DFT results

Calculations on gaseous GaCl3(CO) (name: carbonyltrichlorogallium) with ωB97X-D3(BJ) yield a net Hirshfeld charge on the Ga atom of 0.44 e, a Hirshfeld charge per Cl atom of -0.21 e and a CO ligand charge (Hirshfeld) of 0.19 e.

Calculations on gaseous GaMe(NMe2)2⁺ (doublet, cation of: bis(dimethylamido)(methyl)gallium) with ωB97X-D3(BJ) yield a net Hirshfeld charge on the Ga atom of 0.60 e, a methyl ligand charge (Hirshfeld) of -0.03 e, a lowest net charge (Hirshfeld) on an individual dimethylamide ligand of -0.02 e, a most positive Hirshfeld partial charge on a single N(CH3)2 ligand of 0.45 e, a Hirshfeld atomic spin population of gallium of 0.02 and a Hirshfeld spin population on the methyl ligand of 0.01.

With ωB97X-D3(BJ), we obtain for gaseous GaMe2(NEt2) (name: (diethylamido)dimethylgallium) a net Hirshfeld charge on the Ga atom of 0.50 e, a Hirshfeld partial charge on each Me ligand of -0.16 e and a Hirshfeld charge on the NEt2 ligand of -0.18 e.

Calculations on gaseous GaEt2 (name: diethylgallium) with ωB97X-D3(BJ) yield a net Hirshfeld charge on the Ga atom of 0.31 e, a Hirshfeld group charge per CH2CH3 unit of -0.15 e, a Hirshfeld atomic spin population of gallium of 0.71 and a Hirshfeld spin population on each ethyl ligand of 0.14.

With ωB97X-D3(BJ), we obtain for gaseous GaCl2(StBu)⁺ (doublet, cation of: (tert-butanethiolato)dichlorogallium) a net Hirshfeld charge on the Ga atom of 0.54 e, a Hirshfeld charge per Cl atom of -0.09 e, a Hirshfeld charge on the tert-butanethiolato ligand of 0.65 e, a Hirshfeld atomic spin population of gallium of 0.03, a Hirshfeld spin population on each Cl atom of 0.01 and a Hirshfeld spin population on the tert-butanethiolato ligand of 0.95.

Calculations on gaseous Ga(NMe2) (name: (dimethylamido)gallium) with ωB97X-D3(BJ) yield a net Hirshfeld charge on the Ga atom of 0.22 e and a Hirshfeld charge on the NMe2 ligand of -0.22 e.

With ωB97X-D3(BJ), we obtain for gaseous GaH2(NMe2) (name: (dimethylamido)dihydridogallium) a net Hirshfeld charge on the Ga atom of 0.42 e, a Hirshfeld partial charge of each terminal H ligand at the Ga center of -0.12 e and a Hirshfeld charge on the NMe2 ligand of -0.17 e.

Calculations on gaseous GaHF (name: fluorohydridogallium) with ωB97X-D3(BJ) yield a net Hirshfeld charge on the Ga atom of 0.42 e, a net Hirshfeld charge on the H atom of -0.09 e, a net Hirshfeld charge on the F atom of -0.33 e, a Hirshfeld atomic spin population of gallium of 0.74, a Hirshfeld atomic spin population of hydrogen of 0.19 and a Hirshfeld atomic spin population of fluorine of 0.07.

Calculations on gaseous GaMe(OH2)⁺ (doublet, cation of: aqua(methyl)gallium) with ωB97X-D3(BJ) yield a net Hirshfeld charge on the Ga atom of 0.63 e, a methyl ligand charge (Hirshfeld) of 0.06 e, a Hirshfeld charge on the aqua ligand of 0.31 e, a Hirshfeld atomic spin population of gallium of 0.66, a Hirshfeld spin population on the methyl ligand of 0.30 and a Hirshfeld spin population on the aqua ligand of 0.04.

With ωB97X-D3(BJ), we obtain for gaseous Ga(NEt2)2 (name: bis(diethylamido)gallium) a net Hirshfeld charge on the Ga atom of 0.32 e, a Hirshfeld charge on each diethylamido ligand of -0.16 e, a Hirshfeld atomic spin population of gallium of 0.64 and a Hirshfeld spin population on each diethylamido ligand of 0.18.

With ωB97X-D3(BJ), we obtain for gaseous Ga(OAc)3⁺ (doublet, rearranged, cation of: tris(acetato)gallium) a net Hirshfeld charge on the Ga atom of 0.68 e and a Hirshfeld atomic spin population of gallium of 0.00.

With ωB97X-D3(BJ), we obtain for gaseous Ga(O)H⁺ (doublet, cation of: hydridooxogallium) a net Hirshfeld charge on the Ga atom of 1.05 e, a net Hirshfeld charge on the O atom of -0.10 e, a net Hirshfeld charge on the H atom of 0.05 e, a Hirshfeld atomic spin population of gallium of 0.06, a Hirshfeld atomic spin population of oxygen of 0.95 and a Hirshfeld atomic spin population of hydrogen of -0.01.

Calculations on gaseous GaCl(NH2)2⁻ (doublet, anion of: diamidochlorogallium) with ωB97X-D3(BJ) yield a net Hirshfeld charge on the Ga atom of 0.12 e, a net Hirshfeld charge on the Cl atom of -0.45 e, a Hirshfeld charge per amido ligand of -0.33 e, a Hirshfeld atomic spin population of gallium of 0.71, a Hirshfeld atomic spin population of chlorine of 0.08 and a Hirshfeld α − β electron population on each amido ligand of 0.12.

Calculations on gaseous Ga(iPr)3⁻ (doublet, anion of: triisopropylgallium) with ωB97X-D3(BJ) yield a net Hirshfeld charge on the Ga atom of 0.11 e, a Hirshfeld charge on each isopropyl ligand of -0.37 e, a Hirshfeld atomic spin population of gallium of 0.66 and a Hirshfeld spin population on each isopropyl ligand of 0.12.

Calculations on gaseous Ga(acac) (name: (acetylacetonato)gallium) with ωB97X-D3(BJ) yield a net Hirshfeld charge on the Ga atom of 0.21 e and a q_Hirshfeld(acac) of -0.21 e.

With ωB97X-D3(BJ), we obtain for gaseous GaBr3(PMe3)⁻ (doublet, anion of: tribromo(trimethylphosphine)gallium) a net Hirshfeld charge on the Ga atom of 0.12 e, a Hirshfeld charge per Br atom of -0.40 e, a Hirshfeld charge on the trimethylphosphine ligand of 0.09 e, a Hirshfeld atomic spin population of gallium of 0.52, a Hirshfeld spin population on each Br atom of 0.15 and a Hirshfeld α − β electron population of the P(CH₃)₃ ligand of 0.03.

With ωB97X-D3(BJ), we obtain for gaseous Ga(Me-amd)⁺ (doublet, cation of: (N,N'-dimethylacetamidinato)gallium) a net Hirshfeld charge on the Ga atom of 0.69 e, a Hirshfeld charge on the N,N'-dimethylacetamidinato ligand of 0.30 e, a Hirshfeld atomic spin population of gallium of 0.73 and a Hirshfeld spin population on the N,N'-dimethylacetamidinato ligand of 0.28.

Calculations on gaseous GaH(NMe3) (name: hydrido(trimethylamine)gallium) with ωB97X-D3(BJ) yield a net Hirshfeld charge on the Ga atom of 0.02 e, a Hirshfeld charge on the terminal H atom bonded to the central Ga of -0.22 e and a Hirshfeld charge on the trimethylamine ligand of 0.20 e.

With ωB97X-D3(BJ), we obtain for gaseous GaF3(NHMe2)⁺ (doublet, in loosely held pieces, cation of: (dimethylamine)trifluorogallium) a net Hirshfeld charge on the Ga atom of 0.88 e, a lowest Hirshfeld (stockholder) charge at any one fluorine centre of -0.26 e, a most positive Hirshfeld charge on a single F atom of -0.25 e, a Hirshfeld atomic spin population of gallium of 0.00 and a Hirshfeld spin population on each F atom of 0.00.

Calculations on gaseous GaOBr⁻ (doublet, anion of: bromooxogallium) with ωB97X-D3(BJ) yield a net Hirshfeld charge on the Ga atom of 0.08 e, a net Hirshfeld charge on the O atom of -0.65 e, a net Hirshfeld charge on the Br atom of -0.43 e, a Hirshfeld atomic spin population of gallium of 0.55, a Hirshfeld atomic spin population of oxygen of 0.29 and a Hirshfeld atomic spin population of bromine of 0.15.

Calculations on gaseous GaH⁻ (doublet, anion of: gallium monohydride) with ωB97X-D3(BJ) (remark: more diffuse functions might bind the anion more) yield a net Hirshfeld charge on the Ga atom of -0.72 e, a net Hirshfeld charge on the H atom of -0.28 e, a Hirshfeld atomic spin population of gallium of 0.96 and a Hirshfeld atomic spin population of hydrogen of 0.04.

With ωB97X-D3(BJ), we obtain for gaseous Ga(O2CH)2⁺ (singlet, cation of: bis(formato)gallium) a net Hirshfeld charge on the Ga atom of 0.91 e and a Hirshfeld charge on each formato ligand of 0.04 e.

Calculations on gaseous Ga(iPr)⁺ (doublet, cation of: isopropylgallium) with ωB97X-D3(BJ) yield a net Hirshfeld charge on the Ga atom of 0.69 e, a Hirshfeld charge q(iPr) of 0.31 e, a Hirshfeld atomic spin population of gallium of 0.35 and a Hirshfeld spin population on the isopropyl ligand of 0.65.

Calculations on gaseous Ga(allyl)3 (name: tris(allyl)gallium) with ωB97X-D3(BJ) yield a net Hirshfeld charge on the Ga atom of 0.46 e, a least positive Hirshfeld charge on one allyl ligand of -0.17 e and a most positive Hirshfeld charge on one allyl ligand of -0.14 e.